DFT (r2SCAN) run on La₈MgHf₄O₂₀ (Pm) finished: effective hole mass parallel to b = 1.4 mₑ
r2SCAN+rVV10 run on GaAlS₃ (C2/m) finished: electron effective mass = 1.10 mₑ
DFT (r2SCAN) run on LaPdCuP₂ (I4̄m2) finished: mean Bader charge on lanthanum atoms = 1.58 e, mean Bader charge on palladium atoms = -0.34 e, mean Bader charge on copper atoms = 0.23 e, mean Bader charge on phosphorus atoms = -0.73 e
DFT (r2SCAN) run on Y₂RhCuGa₄ (Amm2) finished: ε″ (interband, 0.5 eV) = 49, ε″ (interband, 0.75 eV) = 33, ε″ (interband, 1 eV) = 26, ε″ (interband, 1.25 eV) = 30, ε″ (interband, 1.5 eV) = 23, ε″ (interband, 2 eV) = 21
DFT (r2SCAN) run on LaRh₃P₂ (C2/m) finished: Fermi-level density of states = 0.33 per eV per atom
r2SCAN+rVV10 run on Tl₈USe₆ (R3̄) finished: nearest-neighbour bond length d(U–Se) = 2.86 Å, nearest-neighbour bond length d(Tl–Se) = 2.95 Å
DFT (r2SCAN) run on MnCoB2 (Pmc21) finished: ε″ (interband, 3 eV) = 12, ε″ (interband, 5 eV) = 11
DFT (r2SCAN) run on Mg₃Ni₂Ir₃B (P6̄2m) finished: mean Bader charge on magnesium atoms = 1.62 e, mean Bader charge on nickel atoms = -0.69 e, mean Bader charge on iridium atoms = -1.20 e, mean Bader charge on boron atoms = 0.12 e
r2SCAN+rVV10 run on La₄Te₇ (P4̄2m) finished: reflectance at 450 nm = 35 %, reflectance at 550 nm = 28 %, reflectance at 633 nm = 25 %, reflectance at 650 nm = 25 %
DFT (r2SCAN) run on CaYMgGa (F4̄3m) finished: Y 4d orbital occupancy per atom = 2.4, occupied Y 4d band centre relative to EF = -1.67 eV, Ga 4s orbital occupancy per atom = 1.4, occupied Ga 4s band centre relative to EF = -6.19 eV, Ga 4p orbital occupancy per atom = 3.1, occupied Ga 4p band centre relative to EF = -1.78 eV
r2SCAN+rVV10 run on Sn₃As₄ (C2/m) finished: ratio of absorption cross-section to particle volume for a small sphere suspended in water at wavelengths of 400 to 700 nm = 11 μm²/μm³, ratio of absorption cross-section to particle volume for a small sphere suspended in water at wavelengths of 700 to 1350 nm = 4.1 μm²/μm³
DFT (r2SCAN) run on MnPt₂Cu₃ (Fddd) finished: largest magnetic moment from the spin density integrated over an atomic sphere = 3.88 μB